{"formula": "HfGeN₂O", "sg": "Cc, monoclinic", "case": "(010) slab, 12.3 Å thick film", "xc": "DFT-LDA", "electron affinity [eV]": 2.9}
{"formula": "Ti₈C₅", "sg": "R-3m, rhombohedral", "case": "iridium substituting for titanium (3-fold site), 1-in-16 replacement", "xc": "DFT-LDA", "N(E) within ~0.4 eV of E_F [states/eV per atom]": 0.519}
{"formula": "CuSrO₆I", "sg": "P312, trigonal", "xc": "DFT (PBEsol)", "net magnetization [Bohr magnetons per atom]": 0.2}
{"formula": "Zn₅Hf₄Ca", "sg": "P4/mmm, tetragonal", "case": "(110) slab, 9.4 Å thick film", "xc": "HSEsol", "calculated bandgap energy [eV]": 0.0}
{"formula": "GaIn₃Se₄", "sg": "P-6m2, hexagonal", "case": "antimony substituting for selenium (site 1 of 4), 1-in-24 replacement", "xc": "rVV10", "remark": "doubtful", "net magnetic moment of the simulation cell (spin only) [μ_B]": 0.102, "maximum local spin moment [μ_B]": 0.021}
{"formula": "FeWBaP₂", "sg": "I-4m2, tetragonal", "case": "(100) slab, 5.8 Å thick film", "xc": "DFT (PBEsol)", "surface energy [J/m^2]": 1.6}
{"formula": "Pd4NiPt", "sg": "P1", "xc": "r2SCAN meta-GGA", "remark": "doubtful: the cell and its end members may not have kept one structure", "energy relative to the composition-weighted average of Pd₂Ni and Pd₂Pt in their C2/m forms [meV/atom]": 3.647}
{"formula": "Cd2SnO4", "sg": "C2/m", "xc": "r2SCAN meta-GGA", "formation energy per atom [eV atom⁻¹]": -1.5}
{"formula": "ScCuSSe", "sg": "C2/m", "case": "(100) surface, 12.4 Å film", "xc": "DFT-LDA", "ionization potential [eV]": 5.0}
{"formula": "BaAs2Te2Se6", "sg": "P-1", "case": "(110) surface, 8.6 Å film", "xc": "HSEsol", "ionization potential [eV]": 5.3}
{"formula": "Ga₃InP₃As", "sg": "R3m, rhombohedral", "case": "neutral antisite arsenic on the indium sublattice, 32-site supercell, all Δμ = 0 relative to the elemental phases", "xc": "DFT (PBEsol)", "defect formation energy [eV]": 1.2}
{"formula": "AgNa₂Cl₃", "sg": "I4/mmm, tetragonal", "case": "(100) slab, 7.8 Å thick film", "xc": "DFT (PBEsol)", "surface energy [J/m^2]": 0.3}
{"formula": "InCu₅", "sg": "P-62m, hexagonal", "xc": "r²SCAN+SOC", "N(E) within ~0.4 eV of E_F [states/eV per atom]": 0.271}
{"formula": "SnIn₂PdPt₂Y₃", "sg": "Amm2, orthorhombic", "xc": "optB88-vdW", "remark": "doubtful", "N(E) within ~0.2 eV of E_F [states/eV per atom]": 0.475}
{"formula": "Sn₃PbTe₄", "sg": "Cmmm, orthorhombic", "case": "copper substituting for tin (site 1 of 2), 1-in-12 replacement", "xc": "DFT (PBEsol)", "ΔE_sub [eV]": 1.1}
{"formula": "Ca2Pt2Pd2P3", "sg": "I-4m2", "case": "(100) surface, 6.1 Å film", "xc": "PET-MAD-S 1.6 (machine-learned potential)", "surface energy [J/m^2]": 1.3}